Calculated properties

vanadium(III) oxide bromide [R-3m] was studied in r2SCAN+U, where its theoretical Eg^dir equals 1.75 eV.
F6KNaNi2 [Fm-3m] was studied in DFT-PBE, where its E_form equals -2.1 eV atom⁻¹.
Within r2SCAN+U, Cs2NiO3 [Cmcm] is found to have a maximum local magnetic moment of 1.86 μB, a Js of 0.00 T and an E(lowest non-FM order) − E(FM) of -246 meV per magnetic atom.
Within r2SCAN+U, Cs4Mn3O15V4 [C2/m] is found to have a theoretical Eg^dir of 2.04 eV.
Within DFT (r2SCAN), Be4MoNb [P6_3mc] is found to have a theoretical band gap of 0.0 eV.
Within r2SCAN+rVV10, F4Ge3O4 [P2/m] is found to have a modulus of elasticity in shear of 48 GPa and a tensile modulus of 120 GPa.
Within r2SCAN0, Br4Ca2Cl3Cs3 [I4/mmm] is found to have a volume of 38 Å³/atom.
Ba3Fe4MoO12 [R3] was studied in r2SCAN+U, where its volume equals 17 Å³/atom.
rubidium hexafluorotantalate(V) [Fm-3m] was studied in hybrid DFT (HSE06), where its theoretical band gap equals 8.8 eV.
Cu3FMn2O5 [Cm] was studied in r2SCAN+rVV10, where its maximum local magnetic moment equals 3.35 μB, its Js equals 0.60 T, its abs((N_↑ − N_↓)/(N_↑ + N_↓)) at EF equals 100 % and its E(lowest non-FM order) − E(FM) equals 57.7 meV per magnetic atom.
B2CoNi [Pmc2_1] was studied in DFT (r2SCAN), where its volume equals 8 Å³/atom.
Within DFT (r2SCAN), O2PbRb [R-3m] is found to have an E_form of -1.2 eV atom⁻¹.
Mn2SbTeTl [I4mm] was studied in DFT (r2SCAN), where its energy above the convex hull of competing phases equals -17 meV per atom.
Within DFT (r2SCAN), As2F12S4 [C2/m] is found to have a magnetic moment of 0.0 μB per atom.
Mo2MnB2 [P4/mbm] was studied in DFT (r2SCAN), where its magnetic moment equals 0.0 μB per atom.
half-Heusler LiMgP [F-43m] (start: r²SCAN) was studied in G0W0 from r2SCAN, where its lowest direct Eg^QP (G0W0 from r2SCAN) equals 3.81 eV and its minimum direct gap minus fundamental gap from G0W0 on top of r2SCAN equals 1.07 eV.
Within DFT-PBE, CsCuZrTe3 [Cmcm] is found to have an E_form of -0.8 eV atom⁻¹.
Within r2SCAN+U, trichromium tetroxide [I4_1/amd] is found to have an E_form of -2.2 eV atom⁻¹. When Cr3O4 (phase not stated) is measured, the formation enthalpy is -1417.5 kJ/mol, or -2.0987 eV/atom (298 K).
Within DFT (r2SCAN), As2CuMn2Na [P4/nmm] is found to have a volume of 18 Å³/atom.
Within DFT (r2SCAN), C2CoY [Amm2] is found to have an E_form of -0.4 eV atom⁻¹.
rubidium germyl [Pnma] was studied in G0W0 with the Bethe-Salpeter equation (from r2SCAN), where its theoretical optical energy gap from BSE on top of G0W0 equals 3.92 eV, its G0W0-BSE energy of the first direct exciton equals 3.92 eV and its theoretical Eb of the optical-gap exciton equals 0.66 eV.
KO6RuW [Pmmm] was studied in DFT (r2SCAN), where its magnetic moment equals 0.0 μB per atom.
I5La2Rb [I4/mcm] was studied in HSE06+D3, where its theoretical Eg^dir equals 0.79 eV, its calculated density equals 5.80 g/cc and its energy above the convex hull of competing phases equals 37 meV per atom.
Na4Fe3SbO8 [P43212] was studied in r2SCANh, where its band gap calculated with the r2SCANh hybrid functional equals 1.11 eV.
Within DFT (r2SCAN), IrSc2 [Fd-3m] is found to have a magnetic moment of 0.0 μB per atom.
CsCo3O6 [C2] was studied in r2SCAN+U, where its volume equals 14 Å³/atom.
sodium yttrium bromide [P2_1/c] was studied in r2SCAN+rVV10, where its E_form equals -1.9 eV atom⁻¹.
Within DFT-PBE, Bi3ClF2O3 [Aem2] is found to have an E_form of -1.6 eV atom⁻¹.
TlInO2F2 [F222] was studied in DFT (r2SCAN), where its calculated density equals 8.04 g/cc, its energy above the convex hull of competing phases equals 1 meV per atom and its cohesive energy (E_coh) equals 3.83 eV atom⁻¹.
LuRbS2 [P6_3/mmc] was studied in r2SCAN+rVV10, where its E_form equals -2.1 eV atom⁻¹.
USc2Zr2Pt5 [Cmcm] was studied in DFT (r2SCAN), where its calculated density equals 12.63 g/cc, its energy above the convex hull of competing phases equals 28 meV per atom, its cohesive energy (E_coh) equals 6.48 eV atom⁻¹ and its DOS(EF) equals 0.81 per eV per atom.
Within DFT (r2SCAN), BiCsF6Pb [P-1] is found to have a volume of 19 Å³/atom.